Simulation summary

Calculations on gaseous GeCl2(PMe3) (name: dichloro(trimethylphosphine)germanium) with binary-encounter-Bethe (BEB) theory on G0W0 levels//ωB97X-D3(BJ) (remark: not checked against measurements) yield an electron collisional ionisation rate coefficient in a Maxwellian plasma with kT_e = 2 eV of 9.3e-16 m³/s, an electron collisional ionisation rate coefficient in a Maxwellian plasma with kT_e = 3 eV of 6.7e-15 m³/s, an electron collisional ionisation rate coefficient in a Maxwellian plasma with kT_e = 5 eV of 4e-14 m³/s and an electron collisional ionisation rate coefficient in a Maxwellian plasma with kT_e = 10 eV of 1.9e-13 m³/s.
Calculations on substitutional nickel on the aluminum site (Ni$_{Al}$) in alpha-aluminum oxide (charge -1, spin 1, about C3 symmetry, nucleus: O with 3 Al at 1.81 to 1.92 Å and 1 Ni at 1.98 Å, 1.98 Å from the atom with the most spin, mean of 6 alike) with r²SCAN on HSE06 geometries (remark: in a test radical the isotropic part was over 25% off the all-electron value) yield a ¹⁷O isotropic hyperfine coupling constant of -22.1 MHz and a ¹⁷O anisotropic hfi parameter (A∥ − a)/2 of -5.63 MHz.
Calculations on the etch step (*Ge)(*GeH)GeF2 + F(g) → (*GeH)GeF3 + *Ge• (F• breaking the Ge-Ge back bond; once the site has reacted with 1 HF) on Ge(110), with one H on each top Ge atom (1.36 nm² cell) with rev-vdW-DF2//r²SCAN+rVV10 (remark: not checked against measurements) yield an energy of the product relative to the separated reactants of -3.75 eV.
With r²SCAN molecular dynamics, we obtain for one impact of a neutral 50 eV Ar atom on (2×1)-O phase on Mo(110), with half a monolayer of O in threefold hollow sites (at normal incidence, aiming point 0.1 Å from the highest-lying atom (O), impact line 0.10 Å from O 1.1 Å higher than the top and 1.65 Å from Mo at the top, slab temperature 0 K, depths taken below the host's highest atom, negative above it) (remark: one trajectory, not a mean) a kinetic energy (KE) of the substrate atoms at a simulation time of 0.8 fs of 0.00 eV, a kinetic energy (KE) of the substrate atoms at a simulation time of 5 fs of 0.00 eV, a kinetic energy (KE) of the substrate atoms at a simulation time of 9.2 fs of 0.03 eV, a kinetic energy (KE) of the substrate atoms at a simulation time of 13.6 fs of 1.05 eV, a kinetic energy (KE) of the substrate atoms at a simulation time of 17.7 fs of 7.05 eV and a kinetic energy (KE) of the substrate atoms at a simulation time of 20 fs of 15.27 eV.